First-principles data

C6H9FO4 (space group P212121, no. 19) / DFT (r2SCAN) / r2SCAN gap without the coupling 4.64 eV